DFT results

α-cristobalite SiO2(101) surface with 4.9 Si-CH3 groups per nm², F atom (bonded to Si of the surface) of reacted XeF2 (split into CH3FXe (with CH3 from the slab, with no bond to the surface) and F (on Si)), 0.61 nm⁻² coverage by HSE06 ΔSCF on r²SCAN+rVV10 geometries (remark: not checked against measurements; other products may be lower) -> F 1s binding energy minus that of F bonded to Xe in gaseous XeF2 0.40 eV
amorphous InGaZnO4 (a-InGaZnO4), Zn atom (bonded to 4 O; 3.11 Å from the defect) at an O vacancy holding one H (charge +1; as H on metal; the missing O was bonded to 1 In, 1 Ga and 2 Zn; nearest metals Zn at 2.1 Å, Ga at 2.1 Å, In at 2.1 Å, Zn at 2.3 Å and Zn at 3.3 Å) by HSE06 on r²SCAN geometries (remark: such values missed their lab check; a learned potential made the glass) -> ⁶⁷Zn NMR quadrupolar coupling parameter C_Q -14.6 MHz